## additional O atom in a-Ni55W45, mean across simulation boxes, uncorrected for zero-point motion
PBEsol on rescaled r²SCAN geometries results
remark: not checked against measurements; the glass itself settled at a site, which makes this unsure; a cell of the glass isn't fully settled; a most stable site has a host atom moved to another place, and a lower one may have been missed; a learned potential made the glass
lowest site solution energy per atom referenced to gaseous O2 in its triplet state: -2.44 eV

## additional O atom in a-Mo36Si18N46, mean across simulation boxes, uncorrected for zero-point motion
RPBE on rescaled r²SCAN geometries results
remark: not checked against measurements; a most stable site has a host atom moved to another place, and a lower one may have been missed; a learned potential made the glass
lowest site solution energy per atom referenced to gaseous O2 in its triplet state: -2.84 eV

## additional C atom in a-Ta50N32O18, mean across simulation boxes, uncorrected for zero-point motion
PBEsol on rescaled r²SCAN geometries results
remark: not checked against measurements; a most stable site has a host atom moved to another place, and a lower one may have been missed; a cell of the glass isn't fully settled; a learned potential made the glass
heat of solution per atom at the most favorable site, relative to diamond: -0.97 eV

## additional B atom in a-Ta2N, mean across simulation boxes, uncorrected for zero-point motion
DFT (r2SCAN) results
remark: not checked against measurements; a most stable site has a host atom moved to another place, and a lower one may have been missed; a site's energy may be too low, if the glass itself settled; a learned potential made the glass
per-atom solution energy at the ground-state site, relative to α-rhombohedral boron: -1.66 eV

## an extra N atom in amorphous Ta50N32O18, in one cell, at the most stable site, with nearby atoms Ta 2.12, Ta 2.16, Ta 2.17, Ta 2.23, Ta 2.35 Å away, without zero-point energy
PBEsol on rescaled r²SCAN geometries results
remark: not checked against measurements; a most stable site has a host atom moved to another place, and a lower one may have been missed; a learned potential made the glass
lowest site solution energy per atom referenced to gaseous N2: -2.11 eV

## additional Cl atom in a-W4N, mean across simulation boxes, uncorrected for zero-point motion
RPBE on rescaled r²SCAN geometries results
remark: not checked against measurements; a most stable site has a host atom moved to another place, and a lower one may have been missed; a learned potential made the glass
lowest site solution energy per atom referenced to gaseous Cl2: 1.24 eV

## additional O atom in a-Ti35Al15N50, in one cell, at the most stable site, with nearby atoms Al 1.76, Ti 1.93, Al 2.00 Å away, without zero-point energy
RPBE on rescaled r²SCAN geometries results
remark: not checked against measurements; a most stable site has a host atom moved to another place, and a lower one may have been missed; a learned potential made the glass
lowest site solution energy per atom referenced to gaseous O2 in its triplet state: -4.83 eV

## additional F atom in a-Ta50C25N25, single-cell value, strongest binding site, Ta neighbor distances 2.12/2.16/2.52 Å, w/o ZPE
DFT (r2SCAN) results
remark: not checked against measurements; a site's energy may be too low, if the glass itself settled; a most stable site has a host atom moved to another place, and a lower one may have been missed; a learned potential made the glass
lowest site solution energy per atom referenced to gaseous F2: -4.02 eV

## an extra O atom in amorphous Ti47N33O20, mean over cells, without zero-point energy
DFT (r2SCAN) results
remark: not checked against measurements; the glass itself settled at a site, which makes this unsure; a cell of the glass isn't fully settled; a most stable site has a host atom moved to another place, and a lower one may have been missed; a learned potential made the glass
lowest site solution energy per atom referenced to gaseous O2 in its triplet state: -4.95 eV